First-principles data

Within rev-vdW-DF2, SiI₃OCH(CH₂N(CH₃)₂)(CH₃) on the NiSi(010) surface terminated by both Ni and Si (axes b < a < c) (remark: the surface itself rearranges) is found to have a longest intra-adsorbate Si-I bond length of 2.54 Å.